Calculated properties

densified amorphous SiO2, reaction Si-O + NH3 → Si-NH2 + H-O of one molecule with one Si-O bond, at one 1.63 Å bond picked for a low product, with the attacked Si bonded to 4 O, and the leaving O to 2 Si at an angle of 138° to the bond | PBE0-D3(BJ) on r2SCAN+rVV10 geometries (remark: barely checked against measurements; the glass is a bond-switching model; other bonds change too; probably about 0.2 eV too low, to judge by coupled cluster on molecules; includes the molecule's move from another atom, where it may react more easily) | E_a (from the molecule's lowest state next to the bond): 0.78 eV
InAl3As4 [P-43m], platinum at the indium position, atomically ordered alloy | HSE | Pt–As nearest-neighbour bond length for charge -2: 2.45 Å | displacement of Pt from the lattice site in charge state -2: 0.01 Å | Pt–Al nearest-neighbour bond length for charge -3: 2.46 Å | displacement of Pt from the lattice site in charge state -3: 0.55 Å
adsorbate-free TiN(100), reaction H2O → OH* + H* (dissociative adsorption), A = 1.16 nm² per surface cell | rev-vdW-DF2//r2SCAN+rVV10 (remark: not checked against measurements) | reaction energy relative to the separated reactants, product at the best site found: -0.79 eV
amorphous indium gallium zinc oxide with an atomic ratio of In:Ga:Zn = 1:3:2, O atom (bonded to 1 In and 3 Zn; 3.33 Å from the defect) at interstitial H (charge +1; as a hydroxyl; nearest metals Ga at 2.4 Å, Zn at 2.6 Å, In at 3.0 Å, Ga at 3.1 Å and Zn at 3.3 Å) | r²SCAN (remark: such values missed their lab check; a learned potential made the glass) | NQCC C_Q for ¹⁷O: -2.35 MHz | quadrupolar asymmetry: 0.62
C-type Y2O3, copper at the yttrium position, at the Y site with 6 O neighbors (average distance 2.28 Å), spin moment 2 μB in the 0 charge state and 1 μB in the -1 charge state, with the 0 charge state in a metastable structure | r²SCAN (remark: the host also self-traps holes; such barriers missed their lab check, and real ones can be far lower) | Marcus-theory energy barrier to hole capture, initial charge -1: 0.00 eV
clean (10-10) surface of GaN, C atom (in C3H9Si; bonded to 3 H and Si; C-Si 1.86 Å; one of 2 alike) of the adsorbed product of the step SiMe3(NMe2) → SiMe3* + NMe2*, 1.01 nm⁻² coverage | r2SCAN ΔSCF on r2SCAN+rVV10 geometries (remark: not checked against measurements; the product may have lower forms) | initial-state contribution to ΔE_B(C 1s), referenced to the C site with one Si and 3 H neighbors in (CH3)3SiN(CH3)2(g): 0.28 eV
amorphous indium gallium zinc oxide with an atomic ratio of In:Ga:Zn = 4:2:3, O atom (bonded to 2 In and 1 Zn; 2.87 Å from the defect) at an O vacancy holding one H (charge -1; as H on metal; the missing O was bonded to 2 In and 2 Zn; nearest metals In at 1.7 Å, In at 2.1 Å, Zn at 2.3 Å, Zn at 2.3 Å and In at 3.2 Å) | r²SCAN (remark: such values missed their lab check; a learned potential made the glass; metals trap two of the electrons, and in HSE06 such forms are almost never as stable as charge +1) | NQCC C_Q for ¹⁷O: 5.57 MHz | quadrupolar asymmetry: 0.42
CH2C(O)CC(CH)O on O-precovered Ir(211) (3.7 O/nm²), in-plane cell area 1.09 nm² | rev-vdW-DF2 | total net Bader charge summed over the adsorbate atoms: -0.92 e | adsorption-induced work function change: -0.51 eV | wavenumber of the stiffest harmonic adsorbate mode: 3075 1/cm
H2* → 2 H* on NH-precovered Mo(110) (12.5 NH/nm²), in-plane cell area 1.12 nm² | harmonic transition-state theory on optB88-vdW//rev-vdW-DF2 (remark: the same calculation in rev-vdW-DF2 missed its lab check on clean surfaces' barriers) | decadic logarithm of the forward rate coefficient in s⁻¹ at 200 °C: 9.7 | decadic logarithm of the forward rate coefficient in s⁻¹ at 300 °C: 9.9 | decadic logarithm of the forward rate coefficient in s⁻¹ at 400 °C: 10.0 | base-10 logarithm of the per-site reverse rate constant in s⁻¹ at 300 °C and unit coverages: 7.0 | log10 of the probability of reaction per impinging gas molecule at 300 °C, provided the layer does not block it: -2.3
HfN [Fm-3m], isolated 1.35 nm thick (100) slab, 6-monolayer film, J ∥ [001], 300 K | r²SCAN (remark: not checked against measurements) | ballistic Landauer conductance per unit width at μ − E_F = -0.2 eV: 14.7 G₀/nm | ballistic Landauer conductance per unit width at μ − E_F = -0.1 eV: 14.6 G₀/nm | ballistic Landauer conductance per unit width at μ − E_F = +0.1 eV: 14.6 G₀/nm | ballistic Landauer conductance per unit width at μ − E_F = +0.2 eV: 14.6 G₀/nm
TiB2 [P6/mmm], iron diffusing by the vacancy mechanism, substitutional on the Ti site, paired with a Ti vacancy, chemical potentials limited by the elemental phases or spontaneous vacancy formation, competing compounds neglected | r²SCAN (remark: this method missed its lab check; may not be converged with the cell's size; diffusion in real samples may be far faster) | E_a for diffusion, equilibrium c_v, Ti-rich: 10.40 eV | E_a for diffusion, equilibrium c_v, B-rich: 7.04 eV
a-In-Ga-O (cation ratio In:Ga = 1:2), O atom (bonded to 1 In and 3 Ga; 2.59 Å from the defect) at interstitial H (charge -1; as H on metal; nearest metals Ga at 1.5 Å, Ga at 1.9 Å, Ga at 2.8 Å, In at 3.0 Å and Ga at 3.1 Å) | HSE06 on r2SCAN geometries (remark: such values missed their lab check; a learned potential made the glass; usually not the lowest form at this charge) | NQCC C_Q for ¹⁷O: 1.92 MHz
bare (110) surface of RuO2, ordered monolayer of the phosphonic acid C6H7O3P (R-PO(OH)2 → RPO3H* + H*, R = phenyl, H* on a surface anion) | BEEF-vdW on rev-vdW-DF2 geometries (remark: not checked against measurements; r2SCAN+rVV10's magnetism here may be an artefact; a small difference, which magnifies errors; at one density or more, without spin, though the layer may be magnetic) | incremental reaction energy per added molecule (2.55 → 3.40 nm⁻², negative if exothermic): -1.2 eV
AlN(10-10) with one NH2 on each surface Al atom and one H on each surface N atom, surface N atom (bonded to 2 H and Al, and to Ti of the adsorbate; 0.1 Å above the adsorbate-free surface's top heavy atom) beside the adsorbed product of the step N-H* + TiCl4 → N-TiCl3* + HCl, 1.08 nm⁻² coverage | r2SCAN ΔSCF on r2SCAN+rVV10 geometries (remark: its lab check passed, but had no case like this; the product may have lower forms) | N 1s core-level binding energy (CLBE, from the surface's pre-adsorption vacuum level, aligned to one measured peak): 402.36 eV | N 1s binding energy shift relative to the substrate peak: 1.49 eV | N 1s core-level shift excluding final-state screening, relative to the same line of the substrate: 0.63 eV | final-state contribution to the N 1s core-level shift relative to the substrate peak: 0.86 eV
decomposition of SiCl4* to SiCl3* + Cl* over silicon-terminated tetragonal WSi2(112) with preadsorbed oxygen (2.4 atoms/nm²), in-plane cell area 1.24 nm² | harmonic transition-state theory on r2SCAN+rVV10//rev-vdW-DF2 (remark: the same calculation in rev-vdW-DF2 missed its lab check on clean surfaces' barriers; the surface itself rearranges; the layer has a lower arrangement that the search missed; counts from the reactant's rearranged layer; the top may be too high, as its layer is in a higher form than the reactant's) | base-10 logarithm of the per-site reverse rate constant in s⁻¹ at 300 °C and unit coverages: -10.4
Si(001)-(2×1) surface terminated with hydrogen except at the reaction site, band of the wag of BH2 bonded to Ge and Si (mixed with the bend of SiH bonded to B and two Si; one mode per cell) at the reacting site after the step BH3(g) → BH2* + H* (at the two atoms of one dimer (bare Si and bare Ge)), in-plane cell area of 2.4 nm² | rev-vdW-DF2 (remark: other bonds also changed, which the equation doesn't show; the product may have lower forms) | ω_harm: 742 1/cm
reaction Ru(acac)2(CO)2* + O* → Ru(CH3C(O)CHC(CH2)O)(acac)(CO)2* + OH* on Ru(0001) precovered with 7.5 O per nm², 1.59 nm² cell, acac: acetylacetonate | rev-vdW-DF2 | stretched C-H bond length in the TS geometry (bond breaking): 1.32 Å | d_TS(H-O), forming bond: 1.37 Å | absolute value of the transition-state imaginary frequency, frozen slab: 1393 1/cm | net Bader charge of the adsorbate at the transition state: -1.18 e | ZPVE correction to the forward barrier height: -0.12 eV
interstitial H in amorphous In-W oxide (In:W = 14:1), 156-atom sample no. 2 | HSE06 + transition-state theory with r2SCAN prefactors (remark: a learned potential made the glass; the activation energy is too high, to judge by measurements on In-Ga-Zn oxides) | E_a from an Arrhenius fit of the defect diffusivity over 100–400 °C, charge state +1: 1.00 eV | log10 D_0 (cm²/s), q = +1, 100–400 °C: -1.2
Be-Si codoped zincblende GaN with 8.33% and 8.33% of the cations replaced, respectively, no applied stress, one SQS realization with cell contents Ga40Be4Si4N48 | r2SCAN+rVV10 (remark: not checked against measurements) | unit-cell dimension a: 4.420 Å
amorphous In2O3, In atom (with a share of the trapped electrons; neighbours O at 2.10, 2.18 and 2.26 Å; nearest metal In at 2.85 Å; 2.63 Å from the defect) at interstitial H (charge -1; as a hydroxyl; nearest metals In at 2.6 Å, In at 2.7 Å, In at 2.8 Å, In at 3.5 Å and In at 3.6 Å) | HSE06 ΔSCF on r2SCAN geometries (remark: not checked against measurements; a learned potential made the glass; the structure isn't a minimum in HSE06; it may ionize in a larger cell; metals trap two of the electrons, and in HSE06 such forms are almost never as stable as charge +1; includes a lasting rearrangement of the glass; without the cell's charged background, about 0.2 eV higher per unit of positive charge) | In 3d BE shift vs. mean In BE of the defect-free film: -0.22 eV
β-Si3N4(0001) with 6.0 NH2 and 6.0 NH per nm², band of the wag of NH2 bonded to Si (one mode per cell) at the reacting site before the step N-Hf(NH2)(NMe2)2* + NH3 → N-Hf(NH2)2(NMe2)* + HNMe2 (earlier: Hf(NMe2)4 binds at N-H and loses NMe2 as HNMe2, then NH3 replaces the grafted group's NMe2 with NH2, releasing HNMe2), 1.5 nm² cell | rev-vdW-DF2 (remark: not checked against measurements; less sure, as it couples to atoms that were held) | out-of-plane IR intensity per cell: 17 km/mol
gas-to-solid reaction forming one HfSi2(s) from HfF4(g) and 4/3 Si3H8(g), with 2 SiF2(g) and 16/3 H2(g) as by-products | RPBE//rev-vdW-DF2 (remark: this method missed its lab check, putting depositions too far uphill) | reaction energy from total electronic energies: 2.82 eV | reaction Gibbs energy at 200 °C with all gaseous species at partial pressures of 1 bar: -0.04 eV | reaction Gibbs energy at 300 °C with all gaseous species at partial pressures of 1 bar: -0.57 eV | reaction Gibbs energy at 400 °C with all gaseous species at partial pressures of 1 bar: -1.11 eV
the aqueous reaction S(O)2(OH)(OOH) + SiH2(OH)(SiH3) → H2SO4 + SiH2(OH)(OSiH3), undissociated molecules at 1 mol/L in pure water, no explicit solvent | ωB97M-V/C-PCM//B3LYP-D4 (remark: checked against only a few measurements) | Gibbs free energy change for the reaction at 25 °C: -560.4 kJ mol⁻¹
amorphous Al2O3 on amorphous SiO2, Al atom (bonded to 3 O at 1.74 to 1.82 Å and 2 Al at 2.54 to 2.84 Å; 1.5 Å from the defect's centre; 4.3 Å into the amorphous Al2O3 from the interface) at an O vacancy (charge 0; 3.7 Å into the amorphous Al2O3 from the interface) in a stack | HSE (remark: one small model of the interface) | IAO atomic charge of aluminum in the electronic ground state: 0.93 e